Simulation summary

With DFT-r2SCAN, we obtain for Al₂O₆SiZn [C2/c, No. 15] a hole mass (at 9° from a) of 1.9 m_e, a hole mass (along b) of 5.1 m_e and a hole mass (at 9° from the normal to the ab plane) of 5.5 m_e.

With DFT-r2SCAN, we obtain for ClK₄NpO₁₀S₂ [P2/c, No. 13] a hole mass (along b) of 32 m_e.

With r2SCAN+rVV10, we obtain for GdFeO3-type barium zirconium sulfide a hole mass (along b) of 1.5 m_e, a hole mass (along c) of 1.8 m_e and a hole mass (along a) of 1.8 m_e.

With DFT-r2SCAN, we obtain for Ba2CeO4 [I4/mmm] a hole mass (in the ab plane) of 8.9 m_e and a hole mass (along c) of 4.1 m_e.

With DFT-r2SCAN, we obtain for corundum-type Mg₄O₉Ta₂ a hole mass (in the ab plane) of 2.7 m_e and a hole mass (along c) of 6.6 m_e.